Calculated properties

Compound & Case & Functional & Remark & Result \\
\hline
a-HfO$_{2}$ with a surface OH coverage of 6.7 per nm² & reaction C2F3O2* + H2O → CF3COOH + OH* at a full inhibitor layer of CF3COOH (bound by CF3COOH + OH* → C2O2F3* + H2O; 4.2 per nm²), 10 Pa gas pressure, 1.19 nm² cell & transition-state theory on HSE06-D3(BJ)//r2SCAN+rVV10 & r2SCAN+rVV10 missed its lab check on layers' densities and losses; a higher saddle may lie on the way; one patch of a glass that a learned potential made & Arrhenius activation energy for reaction from the adsorbed state (250 °C) 1.63 eV; log10 of the forward rate constant from the adsorbed state (s⁻¹) at 250 °C -3.1; common logarithm of the rate coefficient for the reverse process (per second) at 250 °C 11.7; log10 of the reaction probability per impingement at T = 250 °C -9.8 \\
clean (100)-oriented TiN surface & reaction [C2H5S2]* + Ru(tmm)(CO)3 → [C2H5S2]Ru(tmm)(CO)2* + CO (Ru(tmm)(CO)3 = tricarbonyl(trimethylenemethane)ruthenium) at a full inhibitor layer of 1,2-ethanedithiol (bound by ethanedithiol → C2H5S2* + ½ H2; 3.4 per nm²), less one molecule per cell,, 10 Pa gas pressure, 1.78 nm² cell & transition-state theory on optB88-vdW//r2SCAN+rVV10 & not checked against measurements; a higher saddle may lie on the way; an unconfirmed saddle; the reference layer relaxed to a lower form; with estimated vibrations & Arrhenius activation energy for reaction from the adsorbed state (250 °C) 1.69 eV; log10 of the forward rate constant from the adsorbed state (s⁻¹) at 250 °C -3.2; log10 of the reaction probability per impingement at T = 250 °C -12.8 \\
Cu (111), bare & reaction [C5H4N]* + Ru(chd)(CO)3 → [C5H4N]Ru(chd)(CO)2* + CO (Ru(chd)(CO)3 = tricarbonyl(1,3-cyclohexadiene)ruthenium) at a full inhibitor layer of pyridine (bound by pyridine → C5H4N* + ½ H2; 4.7 per nm²), 10 Pa gas pressure, 1.48 nm² cell & transition-state theory on r2SCAN+rVV10 & not checked against measurements; a surface atom is drawn up, over an unknown barrier; from a constrained structure, not a true saddle; with estimated vibrations & Arrhenius activation energy for reaction from the adsorbed state (250 °C) 3.55 eV; log10 A (s⁻¹), reaction from the adsorbed state, 250 °C 14.1; log10 of the forward rate constant from the adsorbed state (s⁻¹) at 250 °C -20.1; log10 of the reaction probability per impingement at T = 250 °C -35.0 \\